DFT results

DFT (r2SCAN) predicts that hexagonal Na$_{9}$Sn$_{4}$ [P6$_{3}$/mmc] has a Sn 5s contribution to N(E$_{F}$) in states per eV per Sn atom of 0.023 and a Sn 5p contribution to N(E$_{F}$) in states per eV per Sn atom of 0.79. DFT (r2SCAN) predicts that monoclinic TiMn$_{2}$P$_{12}$ [C2/c] has a Ti 3d contribution to N(E$_{F}$) in states per eV per Ti atom of 0.94, a Mn 3d contribution to N(E$_{F}$) in states per eV per Mn atom of 0.16 and a P 3p contribution to N(E$_{F}$) in states per eV per P atom of 0.030.